Calculated properties

C1 Mo2 in P-3m1, #164, +0.75% biaxial strain in the (10-10) plane; r2SCAN; lowest optical phonon at the zone centre (negative if imaginary) 185.5 cm⁻¹